First-principles data

PBE0-D3(BJ) predicts that the gas-phase reaction InH2(nPr) → InH2 + nPr (remark: not checked against measurements) has a bond dissociation energy at 298 K (as an enthalpy) of 240.2 kJ/mol and a reaction entropy at 298 K and 1 bar of 164 J/(mol K). ωB97M(2)//PBE0-D3(BJ) gives the gas-phase reaction InH2I → InH2 + I (remark: not checked against measurements) a bond dissociation energy at 298 K (as an enthalpy) of 301.4 kJ/mol. PBE0-D3(BJ) predicts that the gas-phase reaction SnH2(NH2Me) → SnH2 + MeNH2 (remark: not checked against measurements) has a bond dissociation energy at 298 K (as an enthalpy) of 99.6 kJ/mol and a reaction entropy at 298 K and 1 bar of 137 J/(mol K). r2SCAN-D4//PBE0-D3(BJ) gives the gas-phase reaction La(iPr-amd)3 → La(iPr-amd)2 + iPr-amd (iPr-amd: N,N'-diisopropylacetamidinato) (remark: not checked against measurements; the functionals disagree widely) a bond dissociation energy at 298 K (as an enthalpy) of 441.8 kJ/mol. ωB97M-V//PBE0-D3(BJ) gives the gas-phase reaction GeF2(OH)2 → GeF(OH)2 + F a bond dissociation energy at 298 K (as an enthalpy) of 522.4 kJ/mol, a reaction Gibbs energy, Δ_rG, at T = 298 K and p = 1 bar of 480 kJ/mol, a reaction Gibbs energy, Δ_rG, at T = 500 K and p = 1 bar of 451 kJ/mol and a reaction Gibbs energy, Δ_rG, at T = 700 K and p = 1 bar of 422 kJ/mol. CCSD(T)//PBE0-D3(BJ) gives the gas-phase reaction Rh(allyl)(chd) → Rh(chd) + allyl (chd: 1,3-cyclohexadiene) (remark: not checked against measurements; a structure keeps a stray imaginary mode; the program warned about an electronic state) a bond dissociation energy at 298 K (as an enthalpy) of 365.3 kJ/mol. ωB97M(2)//PBE0-D3(BJ) predicts that the gas-phase reaction AlMe3(AsH3) → AlMe3 + AsH3 (remark: this method missed its lab check) has a bond dissociation energy at 298 K (as an enthalpy) of 30.4 kJ/mol. ωB97M(2)//PBE0-D3(BJ) predicts that the gas-phase reaction SnH2Cl2 → SnH2Cl + Cl has a bond dissociation energy at 298 K (as an enthalpy) of 383.0 kJ/mol. CCSD(T)//PBE0-D3(BJ) gives the gas-phase reaction BiMe2(NHtBu) → BiMe2 + NHtBu (remark: not checked against measurements) a bond dissociation energy at 298 K (as an enthalpy) of 215.3 kJ/mol. PBE0-D3(BJ) predicts that the gas-phase reaction Ge(NHMe)4 → Ge(NHMe)3 + NHMe (remark: not checked against measurements) has a bond dissociation energy at 298 K (as an enthalpy) of 315.5 kJ/mol and a reaction entropy at 298 K and 1 bar of 190 J/(mol K). ωB97M-V//PBE0-D3(BJ) predicts that the gas-phase reaction Ru(dmpd)2 → Ru(dmpd) + dmpd (dmpd: 2,4-dimethylpentadienyl) (remark: not checked against measurements; unsure, as CCSD(T) disagrees) has a bond dissociation energy at 298 K (as an enthalpy) of 465.4 kJ/mol, a reaction Gibbs energy, Δ_rG, at T = 298 K and p = 1 bar of 391 kJ/mol, a reaction Gibbs energy, Δ_rG, at T = 500 K and p = 1 bar of 341 kJ/mol and a reaction Gibbs energy, Δ_rG, at T = 700 K and p = 1 bar of 291 kJ/mol. PBE0-D3(BJ) gives the gas-phase reaction Al(dmae)3 → Al(dmae)2 + dmae (dmae: 2-dimethylaminoethoxo) (remark: not checked against measurements) a bond dissociation energy at 298 K (as an enthalpy) of 476.0 kJ/mol and a reaction entropy at 298 K and 1 bar of 214 J/(mol K). r2SCAN-D4//PBE0-D3(BJ) gives the gas-phase reaction SeCl(SH) → SeCl + SH (remark: not checked against measurements) a bond dissociation energy at 298 K (as an enthalpy) of 239.4 kJ/mol. CCSD(T)//PBE0-D3(BJ) predicts that the gas-phase reaction GaF2Cl → GaFCl + F (remark: not checked against measurements) has a bond dissociation energy at 298 K (as an enthalpy) of 509.2 kJ/mol. ωB97M-V//PBE0-D3(BJ) predicts that the gas-phase reaction SiCl3(NH2) → SiCl2(NH2) + Cl has a bond dissociation energy at 298 K (as an enthalpy) of 471.0 kJ/mol, a reaction Gibbs energy, Δ_rG, at T = 298 K and p = 1 bar of 429 kJ/mol, a reaction Gibbs energy, Δ_rG, at T = 500 K and p = 1 bar of 401 kJ/mol and a reaction Gibbs energy, Δ_rG, at T = 700 K and p = 1 bar of 372 kJ/mol. ωB97M(2)//PBE0-D3(BJ) predicts that the gas-phase reaction BCl(NH2)2 → B(NH2)2 + Cl (remark: not checked against measurements) has a bond dissociation energy at 298 K (as an enthalpy) of 519.5 kJ/mol. CCSD(T)//PBE0-D3(BJ) predicts that the gas-phase reaction Pt(CO)3(PMe3) → Pt(CO)2(PMe3) + CO (remark: not checked against measurements) has a bond dissociation energy at 298 K (as an enthalpy) of 57.9 kJ/mol. ωB97M(2)//PBE0-D3(BJ) gives the gas-phase reaction TiCp2(OiPr)2 → TiCp2(OiPr) + OiPr (remark: not checked against measurements) a bond dissociation energy at 298 K (as an enthalpy) of 298.7 kJ/mol. r2SCAN-D4//PBE0-D3(BJ) predicts that the gas-phase reaction NiCp(allyl) → NiCp + allyl (remark: not checked against measurements) has a bond dissociation energy at 298 K (as an enthalpy) of 343.9 kJ/mol. CCSD(T)//PBE0-D3(BJ) predicts that the gas-phase reaction PH2(tBu) → PH(tBu) + H has a bond dissociation energy at 298 K (as an enthalpy) of 340.3 kJ/mol. ωB97M(2)//PBE0-D3(BJ) predicts that the gas-phase reaction Sc(NH2)3 → Sc(NH2)2 + NH2 (remark: not checked against measurements) has a bond dissociation energy at 298 K (as an enthalpy) of 423.0 kJ/mol. ωB97M(2)//PBE0-D3(BJ) predicts that the gas-phase reaction AsI → As + I has a bond dissociation energy at 298 K (as an enthalpy) of 197.0 kJ/mol. PBE0-D3(BJ) predicts that the gas-phase reaction Cu(hfac)2(NH2Me) → Cu(hfac)2 + MeNH2 (hfac: hexafluoroacetylacetonato) (remark: this method missed its lab check) has a bond dissociation energy at 298 K (as an enthalpy) of 72.4 kJ/mol and a reaction entropy at 298 K and 1 bar of 147 J/(mol K). ωB97M-V//PBE0-D3(BJ) in PySCF gives the gas-phase reaction Cu(nacnac)(PF3) → Cu(nacnac) + PF3 (nacnac: N,N'-dimethyl-2,4-pentanediiminato) (remark: this method missed its lab check) a bond dissociation energy at 298 K (as an enthalpy) of 105.1 kJ/mol.